First-principles data

When Ir/Co(10-10) (single adatom) is calculated with RPBE, the shortest distance to an Co atom at the transition state of the lowest-barrier hop is 2.30 Å, the adatom z coordinate at the saddle point of the easiest hop, with the clean surface's topmost atom at z = 0 is 1.37 Å, the QTAIM (Bader) charge at the saddle point of the lowest-barrier hop is -0.54 e and the adatom spin moment magnitude (Hirshfeld) at the lowest-barrier hopping saddle point is 1.36 μB.